DFT results

formula, case, method, remark, Bader charge of Hf (ground state) [e], "Bader charge of Hf (with the core hole, counting its charge) [e]"
F-terminated amorphous HfO₂ (6.7 F nm⁻²), "surface Hf atom (bonded to 5 O and F, and to N of the adsorbate; 3.3 Å below the adsorbate-free surface's top heavy atom) beside intact adsorbed Hf(NMe2)4, at a coverage of 0.84/nm²", r2SCAN on r2SCAN+rVV10 geometries, "one small patch, and a learned potential made the glass; the surface is metastable, as it has a lower form", 2.64, 2.77